DFT results

Ac1 H1 O2 (space group P2_1, monoclinic), Lu replacing Ac (LuAc), 1-in-8 replacement by r2SCAN meta-GGA => calculated widest gap near the Fermi level 3.933 eV, calculated gap between filled and empty levels 3.933 eV